{"compound": "amorphous In-Ga oxide (In:Ga = 2:1)", "system": "In atom (with a share of the trapped electrons; neighbours O at 2.18, 2.24 and 2.31 Å; nearest metal Ga at 3.09 Å; 2.82 Å from the defect) at interstitial H (charge -1; as a hydroxyl; nearest metals Ga at 2.3 Å, In at 2.4 Å, In at 2.5 Å, In at 2.7 Å and In at 2.8 Å)", "method": "LAK on r2SCAN geometries", "remark": "such values missed their lab check, which had only other elements; a learned potential made the glass; it may ionize in a larger cell; metals trap two of the electrons, and in HSE06 such forms are almost never as stable as charge +1", "indium-115 quadrupolar coupling C_Q [MHz]": -328, "quadrupole asymmetry parameter η": 0.33}
{"compound": "amorphous oxide with a metal composition of In:Ga:Zn = 10:1:1", "system": "In atom (bonded to 6 O at 2.06 to 2.49 Å), pristine, quenched model 7", "method": "HSE06 on r2SCAN geometries", "remark": "such values missed their lab check, which had only other elements; a learned potential made the glass", "indium-115 quadrupolar coupling C_Q [MHz]": -176}
{"compound": "a-InZnO (In:Zn = 5:1)", "system": "In atom (bonded to 5 O; 3.22 Å from the defect) at interstitial H (charge -1; as H on metal; nearest metals In at 1.9 Å, In at 2.0 Å, Zn at 2.7 Å, In at 3.2 Å and In at 3.4 Å)", "method": "r2SCAN", "remark": "such values missed their lab check, which had only other elements; a learned potential made the glass; usually not the lowest form at this charge", "indium-115 quadrupolar coupling C_Q [MHz]": -301, "quadrupole asymmetry parameter η": 0.33}
{"compound": "a-InZnO (In:Zn = 2:1)", "system": "In atom (bonded to 6 O; 2.58 Å from the defect) at an O vacancy with one H 4.4 Å away (charge -1; as H on metal; the missing O was bonded to 2 In and 2 Zn; the metals nearest to the vacant site are In at 1.8 Å, In at 2.0 Å, Zn at 2.2 Å, Zn at 3.2 Å and In at 3.5 Å)", "method": "r2SCAN", "remark": "such values missed their lab check, which had only other elements; a learned potential made the glass; the structure isn't a minimum in HSE06; it may ionize in a larger cell; metals trap two of the electrons, and in HSE06 such forms are almost never as stable as charge +1", "indium-115 quadrupolar coupling C_Q [MHz]": -124, "quadrupole asymmetry parameter η": 0.70}